When the gas-phase reaction P(OMe)3 → P(OMe)2 + OMe is calculated with PBE0-D3(BJ), the length of the P-O bond to the dissociating ligand before dissociation is 1.643 Å, the total Mayer-Wiberg bond order to the leaving ligand is 0.79, the relaxed force constant of the bond that breaks is 392 N/m, the q_Bader(leaving ligand) in the reactant is -0.77 e and the electronic bond dissociation energy without fragment relaxation is 387 kJ/mol. When the gas-phase reaction POCl3 → PCl3 + O is calculated with PBE0-D3(BJ), the length of the P-O bond to the dissociating ligand before dissociation is 1.451 Å, the total Mayer-Wiberg bond order to the leaving ligand is 1.36, the relaxed force constant of the bond that breaks is 1101 N/m, the q_Bader(leaving ligand) in the reactant is -1.42 e and the electronic bond dissociation energy without fragment relaxation is 520 kJ/mol. When the gas-phase reaction P(OEt)3 → P(OEt)2 + OEt is calculated with PBE0-D3(BJ), the length of the P-O bond to the dissociating ligand before dissociation is 1.642 Å, the total Mayer-Wiberg bond order to the leaving ligand is 0.80, the relaxed force constant of the bond that breaks is 389 N/m, the q_Bader(leaving ligand) in the reactant is -0.77 e and the electronic bond dissociation energy without fragment relaxation is 390 kJ/mol. We ran PBE0-D3(BJ) on the gas-phase reaction PCl2(OEt) → PCl2 + OEt and found that its length of the P-O bond to the dissociating ligand before dissociation is 1.588 Å, its total Mayer-Wiberg bond order to the leaving ligand is 0.93, its relaxed force constant of the bond that breaks is 493 N/m, its q_Bader(leaving ligand) in the reactant is -0.73 e and its electronic bond dissociation energy without fragment relaxation is 377 kJ/mol.